Simulation summary

A (010)-oriented surface of MgNiIn (Pnma, No. 62) (film thickness 8.6 Å) was studied in HSE03, where its computed E_gap equals 0.0 eV.

A (112̄0)-oriented surface of RuCo₃ (P6̄m2, No. 187) (film thickness 6.4 Å) was studied in r2SCAN, where its total magnetic moment per atom equals 1.5 Bohr magnetons per atom.

Within vdW-DF, neutral antisite S on the Sn sublattice (site 2 of 4) in Sn₄S₃Se₂Te₃ (P3m1, No. 156) (36-site supercell) is found to have an average DOS within approximately ±0.4 eV of the Fermi level of 0.221 states/eV per atom.

Within PBEsol, VNi₁₄Ga (P4/mmm, No. 123) is found to have an average DOS within approximately ±0.4 eV of the Fermi level of 1.381 states/eV per atom, a spin polarization near EF of -35.42 % and a largest local spin magnetic moment μ_spin of 0.648 μB.

Within r2SCAN, the (100) surface of MgCd2Hg2Se5 (I-4m2) (6.5 Å film) is found to have a VBM depth below vacuum of 5.6 eV.

Within MN15, Pb at the Ba position (4-fold site) in LiBa₂ReN₄ (P2₁/m, No. 11) (on 1 of 8 sublattice sites) is found to have a computed max. energy gap near EF of 4.166 eV and a computed gap between the highest occupied and lowest unoccupied levels of 4.166 eV.

MgHfNiZn (F4̄3m, No. 216) was studied in PBEsol+DMFT, where its largest lasting magnetic moment of any d shell in the paramagnetic regime equals 0.085 μB, its maximum instantaneous local moment of a d shell equals 0.994 μB and its quasiparticle mass renormalization equals 1.150.

Within HSE06, a (010)-oriented surface of Cs₂PbZn₂S₄ (C2/m, No. 12) (film thickness 4.0 Å) is found to have a VBM depth below vacuum of 4.9 eV.

A (101̄1)-oriented surface of Ir₃Sn₄ (R3̄m, No. 166) (film thickness 3.6 Å) was studied in HISS, where its computed E_gap equals 0.0 eV.

The (010) surface of Al5As2Sb3 (Cm) (6.3 Å film) was studied in PBEsol, where its electron work function equals 5.1 eV.

A neutral missing Co atom (site 3 of 3) in TaMoCo₅Al (Amm2, No. 38) (32-site supercell) was studied in HSE06, where its average DOS within approximately ±0.4 eV of the Fermi level equals 0.436 states/eV per atom.

Within PBEsol, In at the Au position (site 2 of 5) in Au₁₂Ag₃Al (P4/mmm, No. 123) (on 1 of 24 sublattice sites) (remark: doubtful) is found to have a substitution energy E_sub of 0.3 eV.

Within HSE06, Fe at the Ni position (site 1 of 2) in Ni₃Se₄O₁₀Cl₂ (C2/m, No. 12) (doped with 16.7% iron) (remark: not the ground state) is found to have a computed max. energy gap near EF of 3.320 eV, a computed gap between the highest occupied and lowest unoccupied levels of 3.320 eV, a net μ_spin per cell of 14 μB and a largest local spin magnetic moment μ_spin of 3.627 μB.

Within r2SCAN, a neutral W-on-Ti antisite (12-fold site) in Ti4WIn3 (P4/mmm) (32-atom cell, from the pure elements) is found to have a defect formation enthalpy ΔHf of 2.2 eV.

A (010)-oriented surface of WMoGeSi₃ (Cmcm, No. 63) (film thickness 4.0 Å) was studied in HISS, where its electron work function equals 4.7 eV.

ZrPdSb (Pnma) was studied in PBEsol, where its average DOS within approximately ±0.4 eV of the Fermi level equals 0.499 states/eV per atom.